{"formula": "ordered MgSe0.5Te0.5", "sg": "Pmn2_1", "case": "As_Te, site fraction 1/8", "xc": "DFT-PBEsol", "remark": "doubtful: the moment doesn't fit the electron count, so bands are partly filled on this k-mesh", "net spin moment of the cell [μB]": 0.778, "largest spin moment on one atom [μB]": 0.193}
{"formula": "NaH6TeO6F", "sg": "R3", "case": "neutral H_i, 30-atom supercell", "xc": "mBJ", "net spin moment of the cell [μB]": 1, "largest spin moment on one atom [μB]": 0.218}